Simulation summary

Within r2SCAN+U, monoclinic Mo3 Na1 O8 (C2/m) is found to have an electron DOS effective mass of 2.5 mₑ, a conduction band effective density of states N_c at 300 K of 1e+20 per cm³, a gap to the next-higher conduction band in the same spin channel of 0.25 eV, an effective hole mass of 5.4 mₑ, a hole density-of-states effective mass of 8.8 mₑ and an effective DOS N_v (T = 300 K) of 6.6e+20 per cm³.

trigonal Cl7 In3 O1 (P3m1) was studied in r2SCAN+rVV10, where its electron DOS effective mass equals 0.40 mₑ, its conduction band effective density of states N_c at 300 K equals 6.3e+18 per cm³, its splitting between the lowest and second-lowest conduction bands equals 1.17 eV, its effective hole mass equals 8.7 mₑ, its hole density-of-states effective mass equals 21 mₑ and its effective DOS N_v (T = 300 K) equals 2.4e+21 per cm³.

Within DFT (r2SCAN), monoclinic N6 Pu1 Sr3 Y2 (C2/m) is found to have an electron DOS effective mass of 5.4 mₑ, a conduction band effective density of states N_c at 300 K of 3.1e+20 per cm³, a gap to the next-higher conduction band in the same spin channel of 0.04 eV, a ΔE from CBM to opposite-spin CBM of 0.46 eV, an effective hole mass of 1.1 mₑ and a hole density-of-states effective mass of 1.1 mₑ.

Within DFT (r2SCAN), GdInO3 (Pnma) is found to have an electron DOS effective mass of 0.40 mₑ, a conduction band effective density of states N_c at 300 K of 6.4e+18 per cm³, a gap to the next-higher conduction band in the same spin channel of 1.21 eV, an effective hole mass of 1.4 mₑ, a hole density-of-states effective mass of 1.5 mₑ and an effective DOS N_v (T = 300 K) of 4.7e+19 per cm³.